First-principles data

| Crystal | Symmetry | Functional | Bulk modulus [GPa] |
|---|---|---|---|
| cubic Ti₂NbZn intermetallic | Fm-3m, No. 225 | PBEsol | 137 |
| Mg2PdGa3 | Pmm2 | PBEsol | 69 |
| trigonal C1 N2 Ta2 Ti1 | P-3m1, No. 164 | HSE06 | 333 |
| rhombohedral Al1 As1 In4 Sb4 | R3m, No. 160 | PET-OMat-S (machine-learned potential) | 40 |
| tetragonal InGaBi₂ intermetallic | I-42d, No. 122 | PBEsol | 39 |
| trigonal C6 Si5 Ti1 | P3m1, No. 156 | GFN1-xTB (tight binding) | 194 |
| trigonal Nb₄Ti₂Mo₃ intermetallic | P-3m1, No. 164 | MACE-MPA-0 (machine-learned potential) | 175 |
| monoclinic Ge3 Se4 Sn1 | Cm, No. 8 | LDA | 22 |
| trigonal SrYAu₂Ga₂ intermetallic | P-3m1, No. 164 | MACE-MPA-0 (machine-learned potential) | 55 |
| Mg4Te3S | P-43m | PBEsol | 41 |
| rhombohedral PtAlO₂ (platinum aluminum oxide) | R-3m, No. 166 | PBEsol | 235 |
| TiSiO4 | C2221 | PBEsol | 110 |
| SrCaSi | P42/mmc | PET-OMat-S (machine-learned potential) | 32 |
| rhombohedral K₄AgCl₅ (potassium silver chloride) | R-3m, No. 166 | PBEsol0 | 24 |
| RbIrSe2 | R3m | PET-OMat-S (machine-learned potential) | 54 |
| tetragonal WPt intermetallic | P4/nmm, No. 129 | PET-OMAD-S (machine-learned potential) | 280 |
| rhombohedral H1 Na1 Se1 Zn1 | R-3m, No. 166 | PET-OMAD-S (machine-learned potential) | 34 |
| cubic PdTl₂Cl₆ (palladium thallium chloride) | Fm-3m, No. 225 | BLYP | 14 |
| monoclinic Mg₂LiTlSe₄ (magnesium lithium thallium selenide) | Cm, No. 8 | PBEsol | 38 |
| triclinic Br3 Ca1 I3 In2 Pb1 | P1, No. 1 | PET-OMat-S (machine-learned potential) | 14 |
| tetragonal Zr₄Al intermetallic | I4/m, No. 87 | SevenNet-0 (machine-learned potential) | 98 |
| hexagonal SrIr₃Ga₂ intermetallic | P6/mmm, No. 191 | PET-OMAD-S (machine-learned potential) | 164 |
| tetragonal SrAg₂Se₂ (strontium silver selenide) | I4/mmm, No. 139 | PBEsol | 61 |
| orthorhombic Nb₂CuSi₂ (niobium copper silicide) | Immm, No. 71 | PBEsol | 199 |